DFT results

Task: estimate the r²SCAN result for tetragonal SnSi2As4 (No. 111) (T = 300 K).
Answer: lattice contribution to the thermal conductivity along a within one grain of size 100 nm 7.5 W m⁻¹ K⁻¹, phonon thermal conductivity in the b direction inside one 100 nm grain 7.5 W m⁻¹ K⁻¹ and lattice contribution to the thermal conductivity along c within one grain of size 100 nm 4.3 W m⁻¹ K⁻¹

Q: What does r2SCAN+rVV10 give for trigonal PbThI6 (No. 163) (T = 300 K)?
A: The lattice contribution to the thermal conductivity along a within one grain of size 100 nm is 0.28 W m⁻¹ K⁻¹, the phonon thermal conductivity in the b direction inside one 100 nm grain is 0.28 W m⁻¹ K⁻¹ and the lattice contribution to the thermal conductivity along c within one grain of size 100 nm is 0.39 W m⁻¹ K⁻¹.

Task: estimate the r2SCAN+rVV10 result for AuPS2 (Pm) (at 300 K).
Answer: lattice contribution to the thermal conductivity along a within one grain of size 100 nm 7.4 W m⁻¹ K⁻¹, phonon thermal conductivity in the b direction inside one 100 nm grain 14 W m⁻¹ K⁻¹ and lattice contribution to the thermal conductivity along c within one grain of size 100 nm 1.7 W m⁻¹ K⁻¹

Q: What does r²SCAN give for monoclinic LiAg3Ru2O6 (No. 12) (T = 600 K)?
A: The lattice contribution to the thermal conductivity along a within one grain of size 100 nm is 2.4 W m⁻¹ K⁻¹, the phonon thermal conductivity in the b direction inside one 100 nm grain is 2.3 W m⁻¹ K⁻¹ and the lattice contribution to the thermal conductivity along c within one grain of size 100 nm is 4.5 W m⁻¹ K⁻¹.